Computed values

CaNi4B4 (P42/n), (100) surface, no spin / DFT (r2SCAN) / γ_surf: 1.33 J m-2
Ca2Ir5Ga2 (R-3m), (10-14) surface / DFT (r2SCAN) / γ_surf: 1.70 J m-2
CuO (P-1), (013) facet / r²SCAN+U+rVV10 (remark: may be polar) / γ_surf: 1.59 J m-2
IrInSn (F-43m), (110) facet / DFT (r2SCAN) / γ_surf: 1.05 J m-2
Ni2GaSi3 (C2221), (131) facet, treated as non-magnetic / DFT (r2SCAN) / γ_surf: 1.51 J m-2
ordered Cs0.5Na0.5Tl3Sr6O8 (P3m1), (11-20) facet / r²SCAN+rVV10 / γ_surf: 0.79 J m-2
BaSc2TeSe3 (Cmcm), (130) surface / DFT (r2SCAN) / γ_surf: 0.39 J m-2
Y2Pt (Pnma), (001) surface / DFT (r2SCAN) / γ_surf: 1.03 J m-2
La7YGa8O24 (R32), (11-20) facet / DFT (r2SCAN) / γ_surf: 1.24 J m-2
Cs2Cd6S7 (P42nm), (100) surface / r²SCAN+rVV10 / γ_surf: 0.43 J m-2
NbN (P-62m), (11-21) facet / DFT (r2SCAN) / γ_surf: 2.72 J m-2
TiNbTc (P3m1), (11-20) facet / DFT (r2SCAN) / γ_surf: 2.44 J m-2
AgPaO3 (R-3c), (10-14) facet / DFT (r2SCAN) / γ_surf: 1.03 J m-2
Ba2Pt3Ge3 (P63/mcm), (11-23) facet / r²SCAN+rVV10 / γ_surf: 0.74 J m-2
ordered Ga0.5Al0.5N (Pna21), (120) facet / r²SCAN+rVV10 / γ_surf: 2.34 J m-2
B19 WIr, (100) facet / DFT (r2SCAN) / γ_surf: 2.84 J m-2